Computed values

crystal  space group  method  calculated VBM–CBM gap [eV]
tetragonal BeSiS$_3$  P-42m, No. 111  GW (G0W0 from r2SCAN)  4.15